| formula | space group | method | result |
|---|---|---|---|
| Cu2TcI6 | R-3 | r²SCAN+rVV10 shifted to the HSE06 gap | long-wavelength refractive index 2.96; high-frequency dielectric constant ε∞ 8.75; n at 589 nm 2.71; long-wavelength refractive-index anisotropy 0.420; birefringence (λ = 589 nm) 0.475; E_onset (direct absorption, α = 1/μm) 1.25 eV |
| MgCr2O2(PO4)2 | P-1 | r²SCAN+U shifted to the HSE06 gap | long-wavelength refractive index 2.44; high-frequency dielectric constant ε∞ 5.97; long-wavelength refractive-index anisotropy 1.219; birefringence (λ = 589 nm) 1.086; E_onset (direct absorption, α = 1/μm) 1.67 eV; calculated onset–gap separation (E_onset − E_gap) 0.45 eV |
| Rb2MnSe2 | Ibam | r²SCAN+rVV10 shifted to the HSE06 gap | long-wavelength refractive index 2.02; high-frequency dielectric constant ε∞ 4.09; n at 589 nm 2.12; long-wavelength refractive-index anisotropy 0.098; birefringence (λ = 589 nm) 0.123; V-number 13 |
| RbLaTeSe | R3m | r²SCAN+rVV10 shifted to the HSE06 gap | long-wavelength refractive index 2.33; high-frequency dielectric constant ε∞ 5.44; n at 589 nm 2.54; long-wavelength refractive-index anisotropy 0.130; birefringence (λ = 589 nm) 0.206; E_onset (direct absorption, α = 1/μm) 2.91 eV |
| NaCaYCdF8 | I-4m2 | r²SCAN shifted to the HSE06 gap | long-wavelength refractive index 1.49; high-frequency dielectric constant ε∞ 2.22; n at 589 nm 1.50; long-wavelength refractive-index anisotropy 0.004; birefringence (λ = 589 nm) 0.004; V-number 91 |
| Li10Zn4O9 | P42/nmc | r²SCAN shifted to the HSE06 gap | long-wavelength refractive index 1.74; high-frequency dielectric constant ε∞ 3.04; n at 589 nm 1.77; long-wavelength refractive-index anisotropy 0.020; birefringence (λ = 589 nm) 0.021; V-number 33 |
| Ba2Zn(PO4)2 | C2/m | r²SCAN shifted to the HSE06 gap | long-wavelength refractive index 1.63; high-frequency dielectric constant ε∞ 2.65; n at 589 nm 1.64; long-wavelength refractive-index anisotropy 0.021; birefringence (λ = 589 nm) 0.022; V-number 67 |
| SrCrF4 | C2/c | r²SCAN+U shifted to the HSE06 gap | long-wavelength refractive index 1.49; high-frequency dielectric constant ε∞ 2.22; n at 589 nm 1.50; long-wavelength refractive-index anisotropy 0.013; birefringence (λ = 589 nm) 0.012; V-number 75 |
| CsCaBiO3 | P21/m | r²SCAN+rVV10 shifted to the HSE06 gap | long-wavelength refractive index 1.95; high-frequency dielectric constant ε∞ 3.79; n at 589 nm 2.02; long-wavelength refractive-index anisotropy 0.181; birefringence (λ = 589 nm) 0.236; V-number 17 |
| CaMnOSe | Pnma | r²SCAN shifted to the HSE06 gap | long-wavelength refractive index 2.22; high-frequency dielectric constant ε∞ 4.92; n at 589 nm 2.34; long-wavelength refractive-index anisotropy 0.101; birefringence (λ = 589 nm) 0.142; V-number 13 |
| Ag6HgF8 | R-3 | r²SCAN shifted to the HSE06 gap | long-wavelength refractive index 1.96; high-frequency dielectric constant ε∞ 3.85; n at 589 nm 2.12; long-wavelength refractive-index anisotropy 0.011; birefringence (λ = 589 nm) 0.083; E_onset (direct absorption, α = 1/μm) 1.68 eV |
| Ba3CaBi2O9 | Immm | r²SCAN shifted to the HSE06 gap | long-wavelength refractive index 2.11; high-frequency dielectric constant ε∞ 4.47; n at 589 nm 2.27; long-wavelength refractive-index anisotropy 0.029; birefringence (λ = 589 nm) 0.056; E_onset (direct absorption, α = 1/μm) 2.44 eV |
| pseudowollastonite-type SrGeO3 | C2/c | r²SCAN shifted to the HSE06 gap | long-wavelength refractive index 1.68; high-frequency dielectric constant ε∞ 2.83; n at 589 nm 1.70; long-wavelength refractive-index anisotropy 0.075; birefringence (λ = 589 nm) 0.079; V-number 50 |
| Na2RuO3 | C2/c | r²SCAN shifted to the HSE06 gap | long-wavelength refractive index 2.39; high-frequency dielectric constant ε∞ 5.71; n at 589 nm 3.50; long-wavelength refractive-index anisotropy 0.711; birefringence (λ = 589 nm) 2.711; E_onset (direct absorption, α = 1/μm) 2.15 eV |
| double perovskite Ca3WO6 | - | r²SCAN shifted to the HSE06 gap | long-wavelength refractive index 2.02; high-frequency dielectric constant ε∞ 4.07; n at 589 nm 2.07; long-wavelength refractive-index anisotropy 0.029; birefringence (λ = 589 nm) 0.032; V-number 27 |
| TlSnVCl6 | P312 | r²SCAN+U+rVV10 shifted to the HSE06 gap | long-wavelength refractive index 2.04; high-frequency dielectric constant ε∞ 4.16; n at 589 nm 1.52; long-wavelength refractive-index anisotropy 0.192; birefringence (λ = 589 nm) 0.592; E_onset (direct absorption, α = 1/μm) 1.76 eV |